formula	symmetry	case	theory	result
tetragonal CaIn2Sn	P4/mmm	in the unit cell of CaSnPb2	PBEsol	average DOS within approximately ±0.2 eV of the Fermi level 0.529 states/eV per atom
monoclinic HfO2	-	(010) plane strained biaxially by -4.5%	GLLB-SC	effective mass of electrons 1.13 m₀